First-principles data

the rhombohedral AgGdSe2(10-17) surface (space group R-3m) was studied in r2SCAN, where its surface energy equals 0.39 J/m2.